Simulation summary

Cs2ZnH4 [Pnma]; DFT-HSE06; calculated least direct gap 5.01 eV
Mg2OsSi3 [P63/mmc]; DFT-r2SCAN; density 6.07 g/cm³; energy above competing phases 26 meV/atom; cohesive energy 4.57 eV/atom; states at Fermi level 0.20 per eV per atom
Ag deposited on Pd(100) at 315 K and 2 ML/s; VASP (PBE); terrace barrier 0.474 eV; descent barrier 0.469 eV; log10 of the islands per cm² 12.76; seed left bare at 1 ML 19.8 %; atoms swapped into the seed 0.0 %
ordered Ba<sub>0.2</sub>Ca<sub>0.8</sub>Te [I4/m]; r2SCAN+rVV10; net moment 0.00 μB per atom
Ba<sub>2</sub>Zn<sub>2</sub>ClF<sub>7</sub> [P2<sub>1</sub>/m]; DFT-r2SCAN; calculated least direct gap 5.24 eV
Zn<sub>4</sub>S<sub>3</sub> [P-43m]; DD-RSH-CAM with spin-orbit coupling; calculated band gap 1.34 eV
Au<sub>3</sub>Ag overlayer on Au(111) (300 °C, 100 Pa); our DFT code (PBE); lowest exchange energy with the second layer -0.19 eV; barrier of O + H 0.77 eV; barrier of OH + H 0.39 eV
strained Pt/Ni<sub>1</sub>/Co<sub>3</sub>/Pt<sub>1</sub>/Zn<sub>1</sub> stack (ε = −2.5%); DFT-PBEsol; strain energy of magnet and cap 2.42 J/m²
Eu<sub>2</sub>(CN<sub>2</sub>)F<sub>2</sub> [P-3m1]; DFT-r2SCAN; elongation of the equilibrium shape 1.07; flatness of the equilibrium shape 1; share of the equilibrium shape on its main form of face 82 %; mean surface energy of the equilibrium shape 0.43 J/m²; formation energy of a 5 nm particle -2.222 eV per atom; sphericity of the equilibrium shape 0.84
MgTiW<sub>3</sub>N<sub>6</sub> [P6<sub>3</sub>22]; DFT-r2SCAN; density 10.48 g/cm³; energy above competing phases -63 meV/atom; cohesive energy 6.43 eV/atom; states at Fermi level 0.01 per eV per atom
LaNiIn<sub>4</sub>(110) slab [Cmcm], spin polarization neglected; DFT-r2SCAN; work function 3.59 eV
Li2Zn3S4 [P-4m2]; DFT-HSE06; calculated band gap 3.62 eV
CuZn4 [P3m1]; DFT-r2SCAN; density 8.03 g/cm³; energy above competing phases 51 meV/atom; cohesive energy 1.98 eV/atom; states at Fermi level 0.24 per eV per atom
CsRb<sub>2</sub>BN<sub>2</sub> [Cmcm]; r2SCAN+rVV10; energy of formation -0.56 eV per atom
Na<sub>8</sub>BaO<sub>5</sub> [P-3m1]; DFT-r2SCAN; net moment 0.00 μB per atom
AuIn(111) slab [Cmcm]; r2SCAN+rVV10; work function 4.30 eV
sodium chlorostannate [R-3]; r2SCAN+rVV10, averaged at 300 K; mean hole mass 4.32 mₑ
monoclinic Cu2ZrGeS4 [Pm]; DFT-r2SCAN; net moment 0.00 μB per atom
Hf2Hg [I4/mmm]; r2SCAN+rVV10; energy of formation -0.19 eV per atom
Hg3In3As4Se2 [P-4m2]; DFT-PBE; volume 29.9 Å³ per atom
Ti<sub>4</sub>Sn<sub>2</sub>C<sub>3</sub> [R-3m]; DFT-r2SCAN; net moment 0.00 μB per atom
GeSi with a thickness of 1.6 µm and a doping concentration of 1 × 10¹⁵ cm⁻³; PBE bands matched to HSE06, with golden-rule ionisation and PBE phonon scattering in an energy-diffusion equation; field at which holes ionise 10⁴ times per cm 0.285 MV/cm
Na-doped SnS (10^18.85 cm⁻³) grown at 300 °C with an anion share of 1; our DFT code (r2SCAN) (remark: in holes, at the solubility limit); log10 of the doping limit per cm³ 20.09
cobalt arsenide(011) slab [Pnma]; learned potential, on a structure that it relaxed and DFT didn't; adsorption energy of H by a learned potential, on a structure that it relaxed and DFT didn't 0.03 eV; adsorption energy of HCOO by a learned potential, on a structure that it relaxed and DFT didn't -0.43 eV; adsorption energy of H less that of HCOO by a learned potential, on a structure that it relaxed and DFT didn't 0.46 eV
K<sub>2</sub>CaF<sub>4</sub> [Pbam]; r2SCAN+rVV10; volume 17.2 Å³ per atom
PbBi<sub>2</sub>O<sub>6</sub> [P-31m]; DFT-r2SCAN; volume 16.0 Å³ per atom
titanium monobromide [R-3m]; r2SCAN+rVV10; volume 21.3 Å³ per atom
H|Si2|CH3 at −3% strain with 12×10¹² holes per cm²; Quantum ESPRESSO (PBE, charged gate); gate voltage -0.835 V; capacitance-equivalent thickness 1.71 nm
Ca3NPo [Pm-3m], (211) surface; r2SCAN+rVV10; work function 2.69 eV
W<sub>3</sub>ReGeAs<sub>5</sub> [Cm]; DFT-PBEsol; energy of formation -0.13 eV per atom
Ba<sub>2</sub>Sc<sub>2</sub>Cu<sub>13</sub> [R3m]; DFT-r2SCAN; net moment 0.00 μB per atom
Nb<sub>2</sub>Ni<sub>3</sub>Pt<sub>10</sub> [C2/m]; DFT-PBE; density 17.07 g/cm³; energy above competing phases 79 meV/atom; cohesive energy 5.91 eV/atom; states at Fermi level 0.87 per eV per atom